Simulation summary

Q: What does DFT (r2SCAN) give for F_O in amorphous Ga-Zn oxide (Ga:Zn = 1:5) (charge -1, as a fluoride ion, with two electrons trapped near it, with F bonded to Zn at 2.03 Å, Zn at 2.06 Å, Zn at 2.15 Å) (remark: a learned potential made the glass; the ion has left its site, so it's more like an interstitial near a neutral vacancy)?
A: The ω$_{max}$ of the defect (harmonic, host fixed) is 358 cm-1 and the Bader charge q$_{Bader}$ of that F is -0.79 e.